formula, space group, case, method, remark, result
amorphous phase of GeS2, -, "reaction Ge-S + HBr → Ge-Br + H-S of one molecule with one Ge-S bond, attack on Ge bonded to 4 S, cleaving one typical 2.22 Å bond to S that bridges 2 Ge at 106°", r2SCAN on r2SCAN+rVV10 geometries, not checked against measurements; a learned potential made the glass, insertion energy of the intact molecule from the gas phase to a site beside the bond in the empty glass -0.03 eV
AlCl3I* → AlCl3* + I* on Al/Cu-terminated η2-CuAl(001) (axes b < c < a), -, -, optB88-vdW//rev-vdW-DF2, the same calculation in rev-vdW-DF2 missed its lab check, transition-state energy relative to the adsorbed reactant 0.08 eV
reaction Mo(acac)3* + O* → Mo(acac)2* + CH3C(O)2CHC(CH3)O* on Mo(110) precovered with 6.8 O per nm², -, "1.75 nm² cell, acac: acetylacetonate", r2SCAN+rVV10//rev-vdW-DF2, "the same calculation in rev-vdW-DF2 missed its lab check on clean surfaces' barriers; a lower path, on which other bonds change too, may exist; the clean surface's cell may differ in width; the clean surface's value is doubtful", difference in gas-referenced transition-state energy between the covered and clean surfaces (covered − clean) 1.94 eV
wurtzite GaN, P63mc, "F on N's site next to Sc on Ga's site, charge 0, atom: F with 2 Ga at 1.92 to 2.13 Å and 1 Sc at 2.05 Å, part of the defect", DFT-r2SCAN, -, ground-state partial charge on fluorine from Bader analysis -0.85 e
amorphous In-Ga-O with In:Ga = 1:2, -, "In atom (neighbours O at 2.14, 2.15, 2.20 and 2.22 Å; H at 2.42 Å; nearest metal Ga at 3.02 Å; 2.26 Å from the defect) with the most spin in its sphere at an O vacancy holding one H (charge 0; as H on metal; the missing O was bonded to 1 In and 3 Ga; nearest metals Ga at 1.4 Å, Ga at 2.2 Å, In at 2.3 Å, Ga at 2.7 Å and Ga at 3.3 Å)", HSE06 on r2SCAN geometries, a learned potential made the glass; it may ionize in a larger cell; this form is never the stable one in HSE06, s contribution to the local spin moment in the PAW sphere 0.202 electrons; p spin population ρp inside the atom's PAW sphere 0.068 electrons; d contribution to the atomic spin moment inside the PAW sphere 0.009 electrons
SiBr2CH3* → SiBrCH3* + Br* on the Si-terminated (10-11) surface of hexagonal MoSi2, -, -, rev-vdW-DF2, not checked against measurements; the surface itself rearranges, ΔE_rxn (species adsorbed separately) -0.86 eV
hexagonal La2O3, -, "Al_La-V_O complex, charge -1, spin 1/2, on the O site with 4 La at a mean 2.39 Å, about Cs symmetry, nucleus: La with 6 O at 2.35 to 2.86 Å, 3.83 Å from the atom with the most spin", PBEsol on HSE06 geometries, "hardly checked against measurements for such a metal; the orbital term is left out, and may be large; the isotropic part lacks core polarization", ¹³⁹La isotropic hyperfine coupling constant 127 MHz; anisotropic ¹³⁹La hyperfine coupling constant b (A∥ = a + 2b) 6.46 MHz
SiH3 on the Si-terminated PtSi(011) surface (axes b < a < c) with a precoverage of 10.1 F per nm², -, 1.58 nm² surface supercell, rev-vdW-DF2, the surface itself rearranges; the layer rearranges into a lower form than its reference; an adsorbed state may be short-lived; may include a further rebuilding of the surface, "shortest Si-Pt distance (adsorbate Si, surface Pt) 2.42 Å; shortest H-Pt distance (adsorbate H, surface Pt) 1.80 Å; longest Si-H bond length in the adsorbate 1.65 Å"
amorphous phase of Hf2Si2O5N2, -, "reaction Si-O + NH3 → Si-NH2 + H-O of one molecule with one Si-O bond, one representative 1.59 Å Si–O bond in a 129° Si–O–Hf linkage, with 4 O ligands on the attacked Si and 1 Si and 1 Hf on the leaving O", r2SCAN+rVV10, this method missed its lab check on reaction energies; a learned potential made the glass; other bonds change too; the search is unsure in glasses with a metal, overall reaction energy from the free gas molecule and guest-free glass to the product (negative if downhill) 0.65 eV
aqueous H2O2 oxidizing the Si-Si bond of the silicon model cluster SiF3-SiF3, -, multistep oxidation in 1 M etchant with 3 extra explicit solvent waters, ωB97M-V/SMD//B3LYP-D4, this method missed its lab check, "electronic energy of the seventh transition state relative to the separated reactants (2 Si-O bonds form, Si-Si breaks, O-O breaks and H transfer) -46.9 kJ/mol; ΔE_elec of the product complex vs. separated reactants -674.7 kJ mol⁻¹"
a shorted capacitor of polar (Pca21) Hf0.5Zr0.5O2 (111) between Pt(111) electrodes, -, "6 cation planes thick, ordered alloy, fcc Pt strained to fit the film, abrupt single-domain model, polarization counted from cubic fluorite, with Al in place of all the outermost cations and 1/2 O removed for each outermost cation at its top interface, polarized away from the top interface", r2SCAN+rVV10, not checked against measurements; an electrode reconstructed, out-of-plane electric field in the film (negative when opposite to the polarization) -0.6 MV/cm
amorphous In-Ga-Zn-O (In:Ga:Zn = 4:1:1), -, "12 O atoms (those within 4 Å of the defect) at interstitial H (charge -1; as H on metal; nearest metals Zn at 1.6 Å, In at 2.4 Å, Ga at 2.9 Å, In at 3.0 Å and In at 3.0 Å)", DFT-r2SCAN, "not checked against measurements; a learned potential made the glass; usually not the lowest form at this charge; without the cell's charged background, about 0.2 eV higher per unit of positive charge", average initial-state O 1s core-level binding energy shift relative to the same atoms in the defect-free structure -0.14 eV
orthorhombic NiSi, "Pnma, no. 62", "Pt on one Ni site paired with N displaced from the center of a second, vacant Ni site, MnP-type, supercell with 96 lattice sites", DFT-r2SCAN, not checked against measurements; may include binding to the vacancy beside N, E_bind for the most energetically favourable geometry found (positive if bound) 0.357 eV
interstitial N2 in a-InGaZnO with In:Ga:Zn = 1:1:4, -, "sites beside voids, averaged", HISS + transition-state theory with r2SCAN prefactors, a learned potential made the glass; not checked against measurements; a lower hop is often missed; one hop doesn't show how mobile it is, "log10 rate of the lowest-barrier N2 diffusion hop, in s⁻¹, charge state 0, T = 100 °C -11.7; log10 rate of the lowest-barrier N2 diffusion hop, in s⁻¹, charge state 0, T = 250 °C -4.8; log10 rate of the lowest-barrier N2 diffusion hop, in s⁻¹, charge state 0, T = 400 °C -0.9"
Cp2Ru on the bare (110) surface of InAs, -, "molecular adsorption, coverage 0.64 nm⁻²", r2SCAN+rVV10, -, net Bader charge of the adsorbate 0.01 e; ΔE_vac on adsorption -0.52 eV
amorphous In-Ga oxide (In:Ga = 1:5), -, "O atom (bonded to 1 In and 2 Ga; 3.87 Å from the defect) at an O vacancy holding one H (charge -1; as H on metal; the missing O was bonded to 1 In and 2 Ga; nearest metals Ga at 1.7 Å, In at 1.8 Å, Ga at 2.2 Å, Ga at 3.2 Å and Ga at 3.3 Å)", DFT-r2SCAN, "such values missed their lab check; a learned potential made the glass; metals trap two of the electrons, and in HSE06 such forms are almost never as stable as charge +1; the sign means little, as η is near 1", ¹⁷O QCC (C_Q) -5.07 MHz; quadrupolar asymmetry parameter ηQ 0.93
the reaction BH3* → BH2* + H* on Ru(0001) precovered with 3.1 Me-amd per nm², -, "1.59 nm² cell, Me-amd: N,N'-dimethylacetamidinate", harmonic transition-state theory on RPBE//rev-vdW-DF2, any barrier to entering the layer is left out, "log₁₀ of the reaction probability per gas-surface collision at 300 °C, without blocking by the layer 0.0"
aqueous cleavage of the Si-O bond of Si(NH2)2(OH)-OSiH3 (a cluster model of silicon oxynitride) by HO2⁻ (keeping its O-O bond), -, "3 extra explicit H2O, [etchant] = 1 M, associative pathway", PBE0-D3(BJ)/SMD//B3LYP-D4, this method missed its lab check, "free energy of adduct intermediate IM3 with respect to the isolated reactants at 25 °C 16.2 kJ mol⁻¹; fourth transition-state free energy with respect to infinitely separated reactants (silicon–oxygen bond cleavage, 25 °C) 51.7 kJ mol⁻¹; ΔG of the product complex vs. separated reactants (25 °C) 5.9 kJ mol⁻¹"
Co diffusion along the coincidence interface of Cu(111) with Al-terminated wurtzite AlN(0001), -, "matched at 13:9 surface cells, rotated by 13.9°, AlN strained by -2.2% and -2.2%", RPBE, the same calculation in r2SCAN missed its lab check; an idealized interface, energy barrier for migration along [-101] of the pair formed by Co on a Cu site and a Cu vacancy 0.78 eV; energy barrier for migration along [1-21] of the pair formed by Co on a Cu site and a Cu vacancy 0.78 eV; barrier to cobalt migration by an interstitial or interstitialcy mechanism along [-101] 0.92 eV; barrier to cobalt migration by an interstitial or interstitialcy mechanism along [1-21] 0.92 eV
hydroxyl-covered (0001) face of alpha-Al2O3 with 15.3 bridged OH groups/nm², -, "band of the O-H stretch of hydrogen-bonded OH bonded to two Al (the higher in wavenumber of 2 such; 2 modes per cell) at the reacting site after the step O-H* + MoOCl4 → O-MoOCl3* + HCl, 1.4 nm² supercell", r2SCAN+rVV10, not checked against measurements; the product may have lower forms, infrared band strength per cell for out-of-plane polarisation 100 km/mol
bare NiAl(110), -, "ordered monolayer of the phosphonic acid C10H6F17O3P (R-PO(OH)2 → RPO3H* + ½ H2, R = 1H,1H,2H,2H-perfluorodecyl), 3.46 molecules per nm², 2 per cell", optB88-vdW on rev-vdW-DF2 geometries, not checked against measurements; noisy by about 0.05 eV, substrate work function before coating 4.90 eV
AlP (space group F-43m) doped with 7.6×10²⁰ cm⁻³ Sn occupying 3.12% of the Al sublattice, -, "periodic dopants in the neutral charge state, lattice vectors of the r2SCAN-relaxed undoped host, spin-orbit effects omitted", LAK on r2SCAN geometries, the same calculation in HSE06 missed its lab check, calculated doped-minus-undoped band gap difference using the host-like band edges -0.017 eV
amorphous In-Ga-Zn-O (In:Ga:Zn = 3:2:1), -, "In atom (bonded to 5 O; 3.79 Å from the defect) at an O vacancy (charge +2; the missing O was bonded to 2 In and 1 Ga; nearest metals Ga at 2.1 Å, In at 2.4 Å, In at 2.4 Å, In at 3.5 Å and Ga at 3.7 Å)", HSE06 on r2SCAN geometries, "such values missed their lab check, which had only other elements; a learned potential made the glass", C_Q(¹¹⁵In) 277 MHz
indiffusion of atomic chlorine at the silicon/titanium-terminated Ti5Si3(0001) surface, -, "chlorine coverage 2.1 nm⁻², from the most favorable site on the surface to the most favorable one at most 2.15 Å beneath it", RPBE + harmonic transition-state theory on rescaled rev-vdW-DF2 geometries and vibrations, not checked against measurements, base-10 logarithm of the rate constant in s⁻¹ at 200 °C -30.4; base-10 logarithm of the rate constant in s⁻¹ at 300 °C -22.9; base-10 logarithm of the rate constant in s⁻¹ at 400 °C -17.7